According to r2SCAN + spin-orbit coupling, AuAlS2 (C2/c) has a valence-band spin splitting of 0.00 meV, a valence-band spin-splitting coefficient α of 0.00 eV Å, a conduction-band spin splitting Δc of 0.00 meV and a spin-splitting strength α in the conduction band of 0.00 eV Å.

At the r2SCAN + spin-orbit coupling level, Na2RhH5 (Pnma, no. 62) shows a valence-band spin splitting of 0.00 meV, a valence-band spin-splitting coefficient α of 0.00 eV Å, a conduction-band spin splitting Δc of 0.00 meV and a spin-splitting strength α in the conduction band of 0.00 eV Å.

According to r2SCAN + spin-orbit coupling, Li2InSbBr6 (R-3, no. 148) has a valence-band spin splitting of 0.00 meV, a valence-band spin-splitting coefficient α of 0.00 eV Å, a conduction-band spin splitting Δc of 0.00 meV and a spin-splitting strength α in the conduction band of 0.00 eV Å.

According to r2SCAN + spin-orbit coupling, CH5O3P (P21/c, no. 14) has a valence-band spin splitting of 0.00 meV, a valence-band spin-splitting coefficient α of 0.00 eV Å, a conduction-band spin splitting Δc of 0.00 meV and a spin-splitting strength α in the conduction band of 0.00 eV Å.